DFT results

Q: What does LDA on r2SCAN+rVV10 geometries give for a free-standing (001) film of 6 cation layers cut from anatase (I41/amd) TiO2 (in-plane lattice relaxed, with areas as cut, bare) (remark: not checked against measurements; these methods wrongly put other TiO2 phases below rutile)?
A: The total energy referenced to the bulk rutile structure (space group P42/mnm) is 263.1 meV per cation and the bulk energy difference ΔE (parent crystal minus P42/mnm rutile) is -35.8 meV per cation.